Computed values

- (2×2)-O_fcc/Ir(111) at θ_O = 0.25, surface Ir atom (bonded to 9 Ir, and to N of the adsorbate; 1.1 Å below the adsorbate-free surface's top heavy atom) beside intact adsorbed N2, at a coverage of 0.98/nm²: r2SCAN ΔSCF on r2SCAN+rVV10 geometries binding energy E<sub>b</sub> of the iridium 4f7/2 level with respect to the Fermi energy after calibration to one experimental line 60.78 eV, iridium 4f7/2 core-electron binding energy shift (ΔCEBE) from the same level in the substrate -0.03 eV, Ir 4f7/2 initial-state shift vs. the substrate line -0.19 eV, core-hole screening contribution to the Ir 4f7/2 BE shift relative to the substrate signal 0.16 eV